Simulation summary

At the r2SCAN meta-GGA level, a Ga atom occupying a Si lattice site (Ga_{Si}) in La4Si2Sb (space group I-42d, No. 122) (site fraction 1/8) shows a substitution energy of 0.43 eV. At the OFR2 level, Hf2Ta3VC6 (space group P3m1) shows an average DOS within approximately ±0.4 eV of the Fermi level of 0.305 states/eV per atom. At the r2SCAN+SOC level, a SrMgAu5(100) slab (space group I-4m2, No. 119) (14.3 Å thick film) shows an average DOS within approximately ±0.2 eV of the Fermi level of 0.280 states/eV per atom. At the BEEF-vdW level, an As atom occupying a S lattice site (As_{S}) (next to 1 Cu and 3 Sc) in YSc4CuS8 (space group R3m, No. 160) (site fraction 1/16) (remark: doubtful: it includes the strain energy of another functional's geometry) shows a substitution energy of 2.71 eV. At the HISS level, BaCoGa2 (space group P21/m, No. 11) shows an average DOS within approximately ±0.4 eV of the Fermi level of 0.502 states/eV per atom. At the HSE06 hybrid DFT level, Mn substituting for Fe in Fe2CoPtNi8 (space group P2/m) (1 in 4) shows an average DOS within approximately ±0.4 eV of the Fermi level of 0.301 states/eV per atom, a spin polarization ratio near the Fermi energy of -37.17 %, a total magnetic moment per cell of 31.55 μ_B and a maximum atom-resolved spin moment of 3.860 μ_B. According to DFT (PBEsol), a S atom occupying a N lattice site (S_{N}) (site 1 of 2) in Ti8CN3 (space group P-4m2, No. 115) (site fraction 1/6) has an average DOS within approximately ±0.4 eV of the Fermi level of 0.540 states/eV per atom. According to r2SCAN+D3(BJ), a neutral S interstitial (S_{i}) in HfSTe (space group P21/m, No. 11) (24-site supercell) has a largest atomic shift in the host crystal of 0.945 Å. At the HSE03 level, Cd substituting for Sc (site 2 of 2) in Sc2TaNbO8 (space group P2) (1 in 4) shows a computed largest eigenvalue gap in the neighborhood of the Fermi level of 4.470 eV, a computed HOMO-LUMO gap of 0.000 eV, a total magnetic moment per cell of 1 μ_B and a maximum atom-resolved spin moment of 0.197 μ_B. According to HSE06+D3(BJ), a neutral vacant S site (Va_{S}) (site 6 of 8) in WMo2VS8 (space group P3m1, No. 156) (36-site supercell) has a total magnetic moment per cell of 3.096 μ_B and a maximum atom-resolved spin moment of 1.167 μ_B. According to DFT (PBEsol), a Mn2AlSi(110) slab (space group P4/mmm, No. 123) (4.1 Å thick film) has an average DOS within approximately ±0.2 eV of the Fermi level of 0.633 states/eV per atom, a spin polarization ratio near the Fermi energy of -20.56 % and a maximum atom-resolved spin moment of 2.443 μ_B. At the r2SCAN meta-GGA level, a neutral Se vacancy in a sheet of Sn3S4Se2 (27-atom cell) shows a computed largest eigenvalue gap in the neighborhood of the Fermi level of 0.939 eV and a computed HOMO-LUMO gap of 0.939 eV.